B3LYP-D4/C-PCM with no outer waters predicts that the water-solvated [Ni(C4H4O6)(H2O)5] complex (octahedral, triplet, ligand bound by 1 carboxyl O, protonated at alcohol O ×2; ligand, in any protonation state: L-tartrate) has a bond length from Ni to the ligand's carboxyl O of 2.052 Å, a shortest bond length from Ni to water of 2.088 Å and a longest bond length from Ni to water of 2.106 Å.
B3LYP-D4/C-PCM with no outer waters gives [Ni(C2H4NO2)(H2O)4]+ in water (octahedral, triplet, ligand bound by 1 amine N and 1 carboxyl O; ligand, in any protonation state: glycinate) a bond length from Ni to the ligand's carboxyl O of 2.033 Å, a bond length from Ni to the ligand's amine N of 2.069 Å, a shortest bond length from Ni to water of 2.110 Å and a longest bond length from Ni to water of 2.123 Å.